Calculated properties

Crystal; Case; Theory; Remark; Impurity segregation energy at the most favourable site with respect to a substitutional lattice site in bulk TiSi2 (negative = exothermic) [eV]
Mo replacing Si at the (113) twin boundary in C54-phase TiSi2; area per solute 0.72 nm², axis convention a < b < c; DFT-PBEsol; not checked against measurements; -1.86